formula, symmetry, theory, shear elastic modulus [GPa], Young's modulus [GPa]
KAu3Ga4, No. 123, r2SCAN+rVV10, 15, 43
La2Ni5B4, C2/m, r²SCAN, 69, 180
Ti3NbMn3, P-6m2, r²SCAN, 70, 172
LiV2O5, No. 31, r2SCAN+U, 31, 79
Tc12Fe17, No. 217, r²SCAN, 69, 186
La3InTe6, No. 58, r2SCAN+rVV10, 24, 63
AcIr3Zn2, No. 191, r²SCAN, 72, 189
NdCuO2, R-3m, r²SCAN, 29, 80
LuCu4Be, No. 160, r²SCAN, 58, 152
Th6N5, No. 12, r²SCAN, 73, 187
Zr6CuBi2, No. 189, r²SCAN, 60, 153
Rb3Mn2Cl7, No. 139, r2SCAN+U+rVV10, 13, 33